{"compound": "CaLaPd2Cu2", "space_group": "P-3m1, no. 164", "method": "r2SCAN", "average atomic basin volume of calcium from Bader analysis [Å^3]": 14.0, "average atomic basin volume of lanthanum from Bader analysis [Å^3]": 21.8, "average atomic basin volume of palladium from Bader analysis [Å^3]": 25.8, "average atomic basin volume of copper from Bader analysis [Å^3]": 18.9}
{"compound": "Sc3AgGa3", "space_group": "C2/m, no. 12", "method": "r2SCAN", "average atomic basin volume of scandium from Bader analysis [Å^3]": 12.7, "average atomic basin volume of silver from Bader analysis [Å^3]": 23.0, "average atomic basin volume of gallium from Bader analysis [Å^3]": 25.0}